PtPdSi2 (space group P2_1/m, monoclinic), -0.5% uniaxial strain along [100] by DFT (PBEsol) -> longest Pt–neighbour distance in the first coordination sphere 2.915 angstrom, ⟨ε⊥⟩ 0.158 %
Pt2PdNiSi4 (space group Pm, monoclinic), at 4 GPa by DFT (PBE) -> longest Pt–neighbour distance in the first coordination sphere 2.881 angstrom, volumetric change -2.247 %
PtCu5 (space group Cmmm, orthorhombic), -1% uniaxial strain along [001] by r2SCAN meta-GGA -> longest Pt–neighbour distance in the first coordination sphere 2.616 angstrom, ⟨ε⊥⟩ 0.412 %
Pt8GeSi7 (space group Pm, monoclinic), +1.5% biaxial strain in the (100) plane by DFT (PBEsol) -> longest Pt–neighbour distance in the first coordination sphere 3.023 angstrom, strain component in the direction normal to (100) -1.467 %
PtNi5 (space group Pmmm, orthorhombic), -3% uniaxial strain along [001] by DFT (PBE) -> longest Pt–neighbour distance in the first coordination sphere 2.602 angstrom, ⟨ε⊥⟩ 0.992 %
Pt4GeSi3 (space group Cmc2_1, orthorhombic), +0.5% biaxial strain in the (001) plane by r2SCAN meta-GGA -> longest Pt–neighbour distance in the first coordination sphere 3.052 angstrom, strain component in the direction normal to (001) -0.496 %
PtSn4 (space group Ccce, orthorhombic), -1.5% biaxial strain in the (001) plane by DFT-LDA -> longest Pt–neighbour distance in the first coordination sphere 2.764 angstrom, strain component in the direction normal to (001) 1.056 %
PdPtCo2O4 (space group C2/m), +1% uniaxial strain along [001] by DFT (PBE) -> longest Pt–neighbour distance in the first coordination sphere 2.003 angstrom, ⟨ε⊥⟩ -0.235 %
Pt7NiGe3Si5 (space group Pm, monoclinic), +2.4% biaxial strain in the (001) plane by DFT (PBEsol) -> longest Pt–neighbour distance in the first coordination sphere 3.001 angstrom, strain component in the direction normal to (001) -2.472 %
PtNiGe2 (space group Pmn2_1, orthorhombic) by DFT (PBEsol) -> longest Pt–neighbour distance in the first coordination sphere 2.887 angstrom
PtCu3Al6 (space group Pm, monoclinic), +2% uniaxial strain along [001] by DFT (PBEsol) -> longest Pt–neighbour distance in the first coordination sphere 2.949 angstrom, ⟨ε⊥⟩ -0.597 %
PtPd2NiSi4 (space group Pm, monoclinic), +3% uniaxial strain along [010] by DFT (PBEsol) -> longest Pt–neighbour distance in the first coordination sphere 2.834 angstrom, ⟨ε⊥⟩ -1.149 %